DFT results

Calculations on cubic FeGa3Sc (Pm-3m, no. 221) with r²SCAN yield an average Bader volume per Sc atom of 11.1 Å3, an average Bader volume per Fe atom of 14.1 Å3 and an average Bader volume per Ga atom of 17.5 Å3. Calculations on monoclinic GeIrS4 (C2/m, no. 12) with r²SCAN+rVV10 yield an average Bader volume per Ge atom of 11.2 Å3, an average Bader volume per Ir atom of 15.0 Å3 and an average Bader volume per S atom of 21.9 Å3. Calculations on cubic BiHfRh (F-43m, no. 216) with r²SCAN yield an average Bader volume per Hf atom of 15.6 Å3, an average Bader volume per Rh atom of 22.4 Å3 and an average Bader volume per Bi atom of 26.9 Å3. Calculations on orthorhombic CeRa2S4 (Pbam, no. 55) with r²SCAN+rVV10 yield an average Bader volume per Ra atom of 31.4 Å3, an average Bader volume per Ce atom of 19.2 Å3 and an average Bader volume per S atom of 33.7 Å3. Calculations on monoclinic HfIrLi4O6 (C2, no. 5) with r²SCAN yield an average Bader volume per Li atom of 3.0 Å3, an average Bader volume per Hf atom of 9.7 Å3, an average Bader volume per Ir atom of 12.2 Å3 and an average Bader volume per O atom of 13.3 Å3. Calculations on monoclinic Cl6In2MnTl2 (C2/m, no. 12) with r²SCAN+U+rVV10 yield an average Bader volume per Tl atom of 32.3 Å3, an average Bader volume per Mn atom of 11.4 Å3, an average Bader volume per In atom of 29.2 Å3 and an average Bader volume per Cl atom of 30.4 Å3. Calculations on triclinic C10H9Cl2N3Zn (P-1, no. 2) with r²SCAN+rVV10 yield an average Bader volume per Zn atom of 11.8 Å3, an average Bader volume per C atom of 10.0 Å3, an average Bader volume per N atom of 13.2 Å3, an average Bader volume per H atom of 5.9 Å3 and an average Bader volume per Cl atom of 33.1 Å3. Calculations on rhombohedral LiO3Ta (R-3c, no. 167) with r²SCAN yield an average Bader volume per Li atom of 3.3 Å3, an average Bader volume per Ta atom of 8.9 Å3 and an average Bader volume per O atom of 13.6 Å3. With r²SCAN+rVV10, we obtain for orthorhombic Cs2PdSTe (Imm2, no. 44) an average Bader volume per Cs atom of 36.8 Å3, an average Bader volume per Pd atom of 23.4 Å3, an average Bader volume per Te atom of 39.4 Å3 and an average Bader volume per S atom of 29.8 Å3. With r²SCAN, we obtain for monoclinic Ca2Pt2Sn3 (C2/m, no. 12) an average Bader volume per Ca atom of 14.4 Å3, an average Bader volume per Pt atom of 28.2 Å3 and an average Bader volume per Sn atom of 25.3 Å3. Calculations on orthorhombic AlAuLa (Pnma, no. 62) with r²SCAN yield an average Bader volume per La atom of 22.9 Å3, an average Bader volume per Au atom of 32.8 Å3 and an average Bader volume per Al atom of 13.9 Å3. With r²SCAN, we obtain for tetragonal Cu3Pd4Y (P4/mmm, no. 123) an average Bader volume per Y atom of 13.1 Å3, an average Bader volume per Pd atom of 17.5 Å3 and an average Bader volume per Cu atom of 12.2 Å3. With r²SCAN, we obtain for cubic AlPdRhZr (F-43m, no. 216) an average Bader volume per Zr atom of 12.5 Å3, an average Bader volume per Rh atom of 22.1 Å3, an average Bader volume per Pd atom of 20.4 Å3 and an average Bader volume per Al atom of 9.3 Å3. Calculations on rhombohedral Fe3Mg2P (R-3m, no. 166) with r²SCAN yield an average Bader volume per Mg atom of 5.6 Å3, an average Bader volume per Fe atom of 16.8 Å3 and an average Bader volume per P atom of 19.8 Å3. With r²SCAN, we obtain for La3NiPt2ZnSn2 (Amm2) an average Bader volume per La atom of 21.4 Å3, an average Bader volume per Ni atom of 17.2 Å3, an average Bader volume per Pt atom of 27.3 Å3, an average Bader volume per Zn atom of 18.4 Å3 and an average Bader volume per Sn atom of 24.8 Å3. With r²SCAN+rVV10, we obtain for triclinic C18H26N4O10S2 (P-1, no. 2) an average Bader volume per C atom of 9.6 Å3, an average Bader volume per H atom of 4.3 Å3, an average Bader volume per O atom of 17.3 Å3, an average Bader volume per N atom of 13.3 Å3 and an average Bader volume per S atom of 3.6 Å3. With r²SCAN, we obtain for cubic BaO6SrWZn (F-43m, no. 216) an average Bader volume per Ba atom of 20.6 Å3, an average Bader volume per Sr atom of 16.6 Å3, an average Bader volume per Zn atom of 8.4 Å3, an average Bader volume per W atom of 8.4 Å3 and an average Bader volume per O atom of 12.6 Å3. With r²SCAN+rVV10, we obtain for C2H8AgClN2O4 (P21/c) an average Bader volume per Ag atom of 21.9 Å3, an average Bader volume per C atom of 7.4 Å3, an average Bader volume per O atom of 15.5 Å3, an average Bader volume per N atom of 12.2 Å3, an average Bader volume per H atom of 4.3 Å3 and an average Bader volume per Cl atom of 5.4 Å3. With r²SCAN+U+rVV10, we obtain for trigonal Cl9GeMn2Tl3 (P-3m1, no. 164) an average Bader volume per Tl atom of 32.0 Å3, an average Bader volume per Mn atom of 10.7 Å3, an average Bader volume per Ge atom of 14.8 Å3 and an average Bader volume per Cl atom of 28.2 Å3. Calculations on hexagonal AgPd (P-6m2, no. 187) with r²SCAN yield an average Bader volume per Pd atom of 16.4 Å3 and an average Bader volume per Ag atom of 15.6 Å3. Calculations on tetragonal As2NiRuSr (I-4m2, no. 119) with r²SCAN yield an average Bader volume per Sr atom of 19.0 Å3, an average Bader volume per Ni atom of 13.1 Å3, an average Bader volume per Ru atom of 18.3 Å3 and an average Bader volume per As atom of 22.9 Å3. With r²SCAN+rVV10, we obtain for monoclinic C4H14Na2O9S4 (Pc, no. 7) an average Bader volume per Na atom of 8.3 Å3, an average Bader volume per H atom of 4.3 Å3, an average Bader volume per C atom of 8.9 Å3, an average Bader volume per O atom of 17.7 Å3 and an average Bader volume per S atom of 15.9 Å3. Calculations on rhombohedral Fe3Sn2Ti2 (R3m, no. 160) with r²SCAN yield an average Bader volume per Ti atom of 11.5 Å3, an average Bader volume per Fe atom of 15.2 Å3 and an average Bader volume per Sn atom of 23.0 Å3. With r²SCAN+rVV10, we obtain for triclinic AuI3Te (P1, no. 1) an average Bader volume per Au atom of 28.8 Å3, an average Bader volume per Te atom of 30.1 Å3 and an average Bader volume per I atom of 43.6 Å3.